Simulation summary

With PBE, we obtain for a nanosheet of Hf2SnS5Se a conduction band minimum below the vacuum level of 5.50 eV. Calculations on a sheet of In2TeSe (+2% uniaxial strain in its plane, at right angles to a shortest lattice vector, other dimensions held) with LDA (remark: doubtful) yield a conduction band minimum below the vacuum level of 4.43 eV. With PBEsol+SOC, we obtain for a nanosheet of Zn2NBr (biaxial in-plane strain ε = +1%) a conduction band minimum below the vacuum level of 3.85 eV. With PBEsol, we obtain for a nanosheet of SnSSe (remark: doubtful) a conduction band minimum below the vacuum level of 5.39 eV. With PBE, we obtain for a nanosheet of BiSbS3 (-0.75% in-plane uniaxial strain perpendicular to the shortest lattice vector) (remark: doubtful) a conduction band minimum below the vacuum level of 5.24 eV. Calculations on a sheet of GeSb2SeTe3 (+1% biaxial strain in its plane) with PBE+D2 (remark: doubtful) yield a conduction band minimum below the vacuum level of 3.98 eV. With PW91, we obtain for a nanosheet of ordered Sn0.5Ge0.5Se (biaxial in-plane strain ε = +4.8%) (remark: doubtful) a conduction band minimum below the vacuum level of 3.89 eV. With HSE06@PBE, we obtain for a nanosheet of PbPS3 a conduction band minimum below the vacuum level of 3.83 eV.